Simulation summary

With r2SCAN on HSE06 geometries, we obtain for the H–C complex (Hᵢ–C_B) in c-BN (charge -1, spin 1/2, about Cs symmetry) (remark: this charge is never the stable one) a total boron spin population of 0.17 electrons, a total carbon spin population of 0.45 electrons, a total hydrogen spin population of 0.01 electrons and a total nitrogen spin population of 0.37 electrons.
Calculations on the Zn–B complex (Zn_Ga–B_Ga) in GaN (charge 0, spin 1/2, about C1 symmetry) with PBEsol on HSE06 geometries yield a total boron spin population of 0.00 electrons, a total gallium spin population of 0.00 electrons, a total nitrogen spin population of 0.99 electrons and a total zinc spin population of 0.00 electrons.